Simulation summary

Q: What does r2SCAN+rVV10 give for Cd2SeI2 in R-3m, No. 166?
A: The total magnetic moment per atom is 0.0 μ_B/atom.

Task: estimate the r2SCAN, harmonic result for CrCuB in Cmcm.
Answer: minimum optical phonon frequency at q = 0 (r2SCAN, imaginary given as negative) 164 cm⁻¹, maximum Γ-point phonon frequency ω_max (r²SCAN, no non-analytic term correction) 840 cm⁻¹, ω_min at cell-doubling q-points (r2SCAN, negative if imaginary) 87 cm⁻¹, softest unstable phonon frequency calculated with the r2SCAN functional (negative, or 0 if there is none) 0 cm⁻¹, highest phonon frequency calculated with r2SCAN 848 cm⁻¹ and mean vibrational frequency from the r²SCAN functional 355 cm⁻¹

Task: estimate the DFT (r2SCAN) result for CaCd4As3 in R-3m.
Answer: total magnetic moment per atom 0.0 μ_B/atom

Q: What does hybrid DFT (HSE06) give for NaTl(BH4)2 in R-3m?
A: The computed minimum direct band gap is 5.42 eV.